DFT results

Task: estimate the r²SCAN result for ScW₂B₆ [No. 166].
Answer: bulk modulus B0 279 GPa

Q: What does r²SCAN give for Ag₃Cd₂In [No. 164]?
A: The bulk modulus B0 is 84 GPa.

Q: What does r²SCAN give for Ba2BeTe3 [Pnma]?
A: The bulk modulus B0 is 32 GPa.

Task: estimate the r²SCAN+rVV10 result for Be₄Si₃S₁₀ [No. 21].
Answer: bulk modulus B0 65 GPa

Q: What does r²SCAN give for KLaAlNbO6 [F-43m]?
A: The bulk modulus B0 is 192 GPa.

Task: estimate the r²SCAN+rVV10 result for TiTeS [No. 156].
Answer: bulk modulus B0 33 GPa

Q: What does r²SCAN give for Hf3CoRh2Bi3 [I-4m2]?
A: The bulk modulus B0 is 137 GPa.

Task: estimate the r²SCAN+rVV10 result for Mg₂Ga₂Sb₂TeSe [No. 6].
Answer: bulk modulus B0 48 GPa

Task: estimate the r²SCAN+rVV10 result for (PH₄)Cl·3HF [No. 1].
Answer: bulk modulus B0 14 GPa

Q: What does r²SCAN+U give for MgTiIrO₆ [No. 102]?
A: The bulk modulus B0 is 189 GPa.

Task: estimate the r²SCAN+U result for AgMnF₆ [No. 2].
Answer: bulk modulus B0 34 GPa

Task: estimate the r²SCAN result for CsNi₃ScHf₂Te₆ [No. 157].
Answer: bulk modulus B0 24 GPa

Task: estimate the r²SCAN result for Co₄Sn₆Te₃S₃ [No. 148].
Answer: bulk modulus B0 82 GPa

Task: estimate the r²SCAN+rVV10 result for CdIn₂Cl₆ [No. 149].
Answer: bulk modulus B0 21 GPa

Task: estimate the r²SCAN result for NaAg7Ta8O24 [Pm].
Answer: bulk modulus B0 170 GPa

Q: What does r²SCAN+rVV10 give for CdIn₄P₄Se [No. 160]?
A: The bulk modulus B0 is 67 GPa.

Task: estimate the r²SCAN result for CoFe2Se2S [Pmmn].
Answer: bulk modulus B0 21 GPa

Task: estimate the r²SCAN result for CaCdF4 [I41/amd].
Answer: bulk modulus B0 101 GPa

Task: estimate the GGA-PBEsol result for Cr₄AlB₄ [No. 71].
Answer: bulk modulus B0 271 GPa

Q: What does r²SCAN give for Mg₂Fe₃Si₃N₈ [No. 5]?
A: The bulk modulus B0 is 187 GPa.

Q: What does r²SCAN give for Na₃MgHgSbO₆ [No. 5]?
A: The bulk modulus B0 is 96 GPa.

Q: What does r²SCAN give for BaWSiN₄ [No. 173]?
A: The bulk modulus B0 is 88 GPa.

Q: What does r²SCAN give for Ga₃AsS₃ [No. 25]?
A: The bulk modulus B0 is 45 GPa.

Task: estimate the r²SCAN result for K₆(XeO₆)(O₂) [No. 2].
Answer: bulk modulus B0 29 GPa